crystal  space group  functional  calculated E_g [eV]
AuSbSe₂  P3m1  LDA (VWN)  0.00